Simulation summary

HSE06-D3(BJ)//r2SCAN+rVV10 gives the reaction N-Ta(NtBu)(NEt2)2* + NH3 + NH3 → N-Ta(NtBu)(NH2)(NEt2)* + HNEt2 + NH3 (co-reactant's ligand exchange; following N-H* + Ta(NtBu)(NEt2)3 → N-Ta(NtBu)(NEt2)2* + HNEt2; the grafted Ta is bonded to one NH of the surface) on β-Si3N4(0001) slab with 6.0 NH2 and 6.0 NH surface sites per nm² (1.50 nm² supercell) a calculated gap of the thin slab with its surface states (before the step) of 4.08 eV, a highest occupied level of the slab (before the step, relative to vacuum) of -4.87 eV, a lowest unoccupied level of the slab (before the step, relative to vacuum) of -0.79 eV, a calculated gap of the thin slab with its surface states (at the transition state) of 3.90 eV, a calculated gap of the thin slab with its surface states (after the step, with any gaseous product gone) of 4.25 eV and a highest occupied level of the slab (after the step, with any gaseous product gone, relative to vacuum) of -5.21 eV.
HSE06-D3(BJ)//r2SCAN+rVV10 gives the etch step (*N)(*O)2Si(NH2) + HF(g) → (*N)(*O)2SiF + NH3(g) (HF replacing NH2, with a neighbouring group of the surface as the proton's relay) on amorphous Si2N2O with 1.7 NH2, 3.4 OH and 3.4 NH per nm² (at the Si that starts bonded to O at 1.63, O at 1.64, N at 1.71 and N at 1.72 Å, whose 1.71 Å bond breaks, 1.18 nm² cell) (remark: its edge-sharing tetrahedra may be unusually reactive; one patch of a glass that a learned potential made; one site of one small amorphous model; the surface is metastable, as it has a lower form) a calculated gap of the thin slab with its surface states (after the step, with any gaseous product gone) of 5.27 eV, a highest occupied level of the slab (after the step, with any gaseous product gone, relative to vacuum) of -6.38 eV and a lowest unoccupied level of the slab (after the step, with any gaseous product gone, relative to vacuum) of -1.11 eV.
HSE06-D3(BJ)//r2SCAN+rVV10 predicts that the etch step FNO(g) → F (held as an anion, near the surface but with no covalent bond to it) + NO (near the surface, with no covalent bond to it), with none of the surface's bonds parted, where the NO is held as a cation (the first reaction of FNO near the Si-Si back bond of (*Si)2(*SiCl)SiCl) on Si(100)-(2×1), with one Cl on each dimer atom (1.18 nm² cell) (remark: its k-points omit Γ, so the gap may be too wide) has a calculated gap of the thin slab with its surface states (before the step) of 1.95 eV, a highest occupied level of the slab (before the step, relative to vacuum) of -6.55 eV, a lowest unoccupied level of the slab (before the step, relative to vacuum) of -4.60 eV and a calculated gap of the thin slab with its surface states (with the products adsorbed) of 1.16 eV.
HSE06-D3(BJ)//r2SCAN+rVV10 predicts that the etch step (*Ge)(*GeF)2GeF + H2O(g) → (*Ge)(*GeF)GeF(OH) + *GeHF (H2O breaking the Ge-Ge chain bond) on slab of Ge(110) whose top-layer atoms are each capped with one F (1.36 nm² surface cell) (remark: its k-points omit Γ, so the gap may be too wide) has a calculated gap of the thin slab with its surface states (before the step) of 2.43 eV, a highest occupied level of the slab (before the step, relative to vacuum) of -7.84 eV, a lowest unoccupied level of the slab (before the step, relative to vacuum) of -5.41 eV and a calculated gap of the thin slab with its surface states (with the products adsorbed) of 2.36 eV.